optB88-vdW predicts that Mg3Au [P63/mmc] has a density of electronic states g(E) within roughly 0.2 eV on either side of the Fermi level of 0.268 states/eV per atom.
DFT-r2SCAN gives HfNbO4 [P-4m2] a density of electronic states g(E) within roughly 0.2 eV on either side of the Fermi level of 0.652 states/eV per atom.